Calculated properties

When the vacancy-tungsten pair (V_O–W_Hf) in monoclinic HfO₂ (P2₁/c) (charge 0, spin 1, on the O site with 4 Hf at a mean 2.20 Å, about C1 symmetry, nucleus: Hf with 6 O at 2.01 to 2.27 Å, 3.32 Å from the atom with the most spin) is calculated with HSE06 hybrid DFT (remark: hardly checked against measurements for such a metal; the isotropic part lacks core polarization), the isotropic hyperfine coupling constant of ¹⁷⁷Hf is -9.91 MHz and the ¹⁷⁷Hf anisotropic hyperfine parameter b (A∥ = a + 2b) is -0.83 MHz.
We ran r2SCAN meta-GGA on a lithium dopant on a zirconium site (Li_Zr) in ZrO₂ (Pca2₁) and found that its no. of unpaired electrons for defect charge +2 is 1 and its Li local moment for q = +2 (PAW sphere) is 0.00 Bohr magnetons.
When (0001)-oriented wurtzite Al₀.₆₇Sc₀.₃₃N between short-circuited titanium-terminated TiN(111) electrodes (8 cation planes thick, ordered alloy with zigzag chains of the rarer cation, rock-salt TiN strained to fit the film, single domain, with In in place of all the outermost cations at its top interface, polarized toward the top interface) is calculated with LDA on r²SCAN+rVV10 geometries (remark: the same calculation in HSE06 missed its lab check; the electrode is strained by up to 5.6%; an interface reacted), the conduction-band offset from the electrode Fermi level (P away from the interface) is 0.31 eV, the Φ_n (P pointing toward the interface) is 0.80 eV, the hole Schottky barrier height with polarization pointing away from the interface is 2.38 eV and the hole barrier Φ_h at the interface with positive bound polarization charge is 1.89 eV.
When Al on Si's site next to C on Si's site in 3C-SiC (F-43m) (3C polytype, charge 0, spin 1/2, about Cs symmetry, nucleus: Al with 4 C at 1.95 to 2.19 Å, part of the defect, 2.19 Å from the atom with the most spin) is calculated with PBEsol on HSE06 geometries (remark: the isotropic part lacks core polarization), the a_iso(²⁷Al) is -13.6 MHz and the ²⁷Al dipolar hyperfine coupling b (A_∥ = a_iso + 2b) is 8.39 MHz.
When the TS for inward diffusion of B into the stepped Ru(101̄5) surface (B coverage 1.0 atoms/nm², between the most stable subsurface sites at depths of up to 2.15 Å and 2.15–4.3 Å) is calculated with rev-vdW-DF2, the B vibrational frequency (lower of two transverse modes, frozen lattice) is 785 cm-1 and the upper transverse-mode frequency of boron in the rigid-lattice approximation is 855 cm-1.
We ran r²SCAN ΔSCF on the hydrogen-yttrium pair (Hᵢ–Y_Al) in AlN (charge +1, atom: Al with 4 N at 1.85 to 1.98 Å, 2.1 Å from the defect) (remark: such values missed their lab check, which had only other elements) and found that its Al 2p BE shift vs. pristine crystal is 0.86 eV, its initial-state term of ΔE_B(Al 2p) (defective minus perfect crystal) is 0.88 eV and its screening contribution to the Al 2p binding-energy shift with respect to the pristine crystal is -0.02 eV.
We ran rev-vdW-DF2 on SiH₃N(CH₃)₂ adsorbed on Si-terminated TaSi₂(101̄2) precovered with 17.7 Ta per nm² (simulation cell of 1.53 nm² in the surface plane) (remark: an adsorbed state may be short-lived; it may split as it lands; the layer has a lower arrangement that the search missed) and found that its smallest bond length between N of the adsorbate and Ta of the surface is 2.23 Å, its smallest bond length between Si of the adsorbate and Ta of the surface is 2.61 Å, its smallest bond length between H of the adsorbate and Ta of the surface is 1.91 Å, its C–N bond distance in the adsorbate is 1.48 Å, its N–Si bond distance in the adsorbate is 1.91 Å and its longest silicon-hydrogen bond length in the adsorbate is 1.71 Å.
We ran RPBE ΔSCF on r²SCAN+rVV10 geometries on a Cl atom (bonded to Si, and to Mo of the surface; one of 2 alike) of intact adsorbed SiCl2 on uncovered (110) face of molybdenum (0.89 nm⁻² coverage) (remark: its lab check passed, but had no case like this; at best metastable, as a reacted form is lower) and found that its Cl 2p3/2 core-level binding energy relative to E_F (calibrated against one experimental peak) is 198.92 eV.
When the addition of one C₂H₄NO₂⁻ ligand to [Sn(C₂H₄NO₂)(H₂O)₂]⁺ in water to form neutral [Sn(C₂H₄NO₂)₂] with loss of 2 H₂O (ligand, in any protonation state: glycinate) is calculated with PBE0-D3(BJ)/SMD//B3LYP-D4 with 12 explicit outer waters (remark: the same calculation in ωB97M-V/SMD missed its lab check; the method's mean absolute error on like measurements is 3.3 log units), the log K for binding at 25 °C is 5.1.
When a Ga atom (bonded to 4 O; 3.42 Å from the defect) at interstitial H (charge -1; as H on metal; nearest metals Zn at 1.7 Å, In at 1.8 Å, In at 2.8 Å, In at 2.8 Å and Ga at 3.4 Å) in amorphous In-Ga-Zn-O (In:Ga:Zn = 3:1:2) is calculated with r2SCAN meta-GGA (remark: such values missed their lab check; a learned potential made the glass; usually not the lowest form at this charge), the C_Q (e²qQ/h) of ⁷¹Ga is 19.4 MHz and the quadrupolar asymmetry parameter η_Q is 0.64.
When polar orthorhombic (Pca21) HfO2 with Be on 3.12% of the cation sites and compensating vacancies on 1.56% of the O sites ((001) film at -2% biaxial strain, one quasi-random Hf31BeO63 cell, uniform polarization reversal with the polar and spacer layers swapping roles) is calculated with r²SCAN+rVV10, the V_TS per cation is 32.22 Å3 and the calculated E_gap (at the transition state) is 4.77 eV.
When a surface Al atom (bonded to F and 4 O, and to C of the adsorbate; 1.7 Å below the adsorbate-free surface's top heavy atom) beside intact adsorbed Pt(MeCp)Me3 on amorphous Al₂O₃ with 7.2 F atoms/nm² (0.90 nm⁻² coverage) is calculated with r²SCAN+rVV10 (remark: one small patch, and a learned potential made the glass; the surface is metastable, as it has a lower form), the Al-F bond distance is 1.82 Å, the distance from Al to its nearest bonded O neighbour is 1.83 Å, the largest bonded Al–O distance is 2.15 Å and the Al–C(ads) bond length is 2.29 Å.
When the reaction O-Mn(iPr-amd)* + HCOOH → O-Mn(O2CH)* + HiPr-amd (co-reactant's ligand exchange; following O-H* + Mn(iPr-amd)2 → O-Mn(iPr-amd)* + HiPr-amd; the grafted Mn is bonded to one O and one OH of the surface; iPr-amd = N,N'-diisopropylacetamidinato) on hydroxylated α-cristobalite SiO₂(101) with 4.9 single silanols per nm² (1.63 nm² slab cell) is calculated with r²SCAN+rVV10, the product-state bond length of the newly formed Mn–O bond is 2.18 Å.
We ran HSE06 on r²SCAN geometries on an Co atom inserted into amorphous La₂O₃ (q = +2, E_F = E_g/2 above the VBM, average of the lowest-energy sites of all cells) (remark: not checked against measurements; a learned potential made the glass; the glass settled further in some cells) and found that its incorporation energy relative to an isolated Co atom is -3.98 eV.
We ran harmonic transition-state theory on r²SCAN+rVV10//rev-vdW-DF2 on the AlH₂* → AlH* + H* step on a θ-CuAl₂(101) slab with mixed Al/Cu termination (remark: the same calculation in rev-vdW-DF2 missed its lab check on barriers) and found that its log10 of the forward rate constant in s⁻¹ at 200 °C is 11.5, its log10 of the forward rate constant in s⁻¹ at 300 °C is 11.8, its log10 of the forward rate constant in s⁻¹ at 400 °C is 12.0 and its log10 of the backward rate constant in site⁻¹ s⁻¹ at 300 °C and unit coverages is 8.8.
When a Ti atom (bonded to 4 N, and to Ge of the surface) of intact adsorbed Ti(NMe2)4 on clean Ge(100)-p(2×2) with buckled dimers (0.78 nm⁻² coverage) is calculated with r²SCAN on r²SCAN+rVV10 geometries, the Bader charge on Ti in the ground state is 1.95 e.